r2SCAN+D3(BJ) predicts that Bi (bismuth) [#229] (remark: doubtful: it includes the strain energy of another functional's geometry) has a ΔE relative to Pmma of 133.1 meV per atom.